formula  space group  method  result
Cu6CoF12  P-1  r2SCAN+U  E_f -1.77 eV atom⁻¹
V2CrNi  P4/mmm  r2SCAN meta-GGA  Curie temperature (Tc) 977 K; mean-field transition temperature TMF 1500 K; θCW -2000 K; bandwidth of spin-wave excitations 641 meV
Rb3AsSe16  Fd-3  r2SCAN+rVV10  me* 1.90 m₀
K2CdPb  Cmcm  r2SCAN shifted to the HSE06 gap  refractive index n (λ → ∞) 3.80; optical permittivity ε_opt 14.4; refractive index at 589 nm 2.82; birefringence in the long-wavelength limit 0.921; Δn at 589 nm 1.057; optical absorption edge at 1 μm⁻¹ (direct transitions only) 0.46 eV
HfZrCoAs  P21/m  r2SCAN meta-GGA  Drude plasma energy ħΩ_p 2.42 eV; root mean square (RMS) electron velocity on the Fermi surface 2.61 ×10⁵ m/s; figure of merit ρ0λ 23.4 ×10⁻¹⁶ Ω m²; smallest intraband plasma frequency 2.14 eV; highest plasma frequency ωp in any direction 2.67 eV; product of resistivity and electron mean free path along the most favourable axis 19.9 ×10⁻¹⁶ Ω m²
BaNi5Ge2  Immm  r2SCAN meta-GGA  interband contribution to ε2 at 0.5 eV 64; interband contribution to ε2 at 0.75 eV 41; interband contribution to ε2 at 1 eV 34; interband contribution to ε2 at 1.25 eV 35; interband contribution to ε2 at 1.5 eV 26; interband contribution to ε2 at 2 eV 16
Mg3InN  Pm-3m  r2SCAN meta-GGA  Drude plasma energy ħΩ_p 5.03 eV; root mean square (RMS) electron velocity on the Fermi surface 7.91 ×10⁵ m/s; figure of merit ρ0λ 15.9 ×10⁻¹⁶ Ω m²
Th5Pb4  P63/mcm  r2SCAN meta-GGA  real relative permittivity (n² − k²) at 633 nm 2.0; imaginary relative permittivity (2nk) at 633 nm 23
CaCu2Ge  P63/mmc  r2SCAN meta-GGA  hyperbolic bandwidth 0.29 eV; mean interband ε″ (800–2500 nm) 16
Y3Ni2Si2  Immm  r2SCAN meta-GGA  Drude plasma energy ħΩ_p 2.85 eV; root mean square (RMS) electron velocity on the Fermi surface 3.31 ×10⁵ m/s; figure of merit ρ0λ 21.1 ×10⁻¹⁶ Ω m²; smallest intraband plasma frequency 2.15 eV; highest plasma frequency ωp in any direction 3.74 eV; product of resistivity and electron mean free path along the most favourable axis 13.0 ×10⁻¹⁶ Ω m²
SrB4O6F2  P-1  r2SCAN meta-GGA  stiffness matrix element C24 -6.5 GPa; stiffness matrix element C25 -1.8 GPa; stiffness matrix element C26 -21.6 GPa; stiffness matrix element C34 -13.4 GPa; stiffness matrix element C35 -2.0 GPa; stiffness matrix element C36 -2.9 GPa
Li4Ra3As4  Immm  r2SCAN+rVV10  effective mass of holes in the b direction 0.32 m₀; mh* (∥ a) 0.33 m₀; c-axis hole effective mass 7.5 m₀
ordered K0.5Li0.5CuCl2  I222  r2SCAN+rVV10  Pugh ratio (K/G) 1.93; longitudinal sound velocity 3.23 km/s; transverse speed of sound 1.79 km/s; average elastic wave velocity vm 2.00 km/s; Debye temperature 210 K; minimum lattice thermal conductivity κ_min 0.47 W/(m·K)
Tl2AuBr5  C2/m  r2SCAN+rVV10  calculated direct band gap 1.10 eV; calculated fundamental gap including spin–orbit effects 0.89 eV
Sr4Rh2Zn3  C2/m  r2SCAN meta-GGA  stiffness matrix element C46 -6.5 GPa
Sc6Au5In  Immm  r2SCAN meta-GGA  stiffness matrix element C44 36.8 GPa; stiffness matrix element C55 25.1 GPa; stiffness matrix element C66 58.3 GPa